DFT results

Si (Fd-3m), Pb on Si's site at the Lomer edge dislocation, Burgers vector 1/2⟨110⟩, line along ⟨110⟩, glide plane (001), core structure: 5/7 ring, one defect per 15.4 Å of line; r2SCAN (remark: the crystal between the cell's cores is strongly sheared); nearest-neighbor distance of Pb at the dislocation core, charge state 0 2.67 Å; Löwdin atomic charge of Pb at the dislocation core (defect charge state 0) 0.08 e; distance from the dislocation core center to the most stable site, q = 0 3.0 Å; excess Voronoi cell volume in the defect-free core at its preferred segregation site (charge state 0) 20.7 %
excess Pb atom dissolved in porous OSG (SiCOH) at two methyl groups per three Si, charge state +1, averaged over the lowest-energy site in each cell; r2SCAN (remark: this method missed its lab check; the glass is a bond-switching model); nearest-neighbor distance of Pb 2.56 Å
Pb atom dissolved interstitially in amorphous Al2O3, charge state +4, averaged over the lowest-energy site in each cell; r2SCAN (remark: this method missed its lab check; a learned potential made the glass); nearest-neighbor distance of Pb 2.08 Å
an extra Pb atom in amorphous SiO2, charge +2, mean over cells' lowest sites; r2SCAN (remark: this method missed its lab check; a learned potential made the glass); nearest-neighbor distance of Pb 2.53 Å
an extra Pb atom in fluorosilicate glass (SiOF) with 7% F, charge +2, mean over cells' lowest sites; r2SCAN (remark: this method missed its lab check; the glass is a bond-switching model); nearest-neighbor distance of Pb 2.48 Å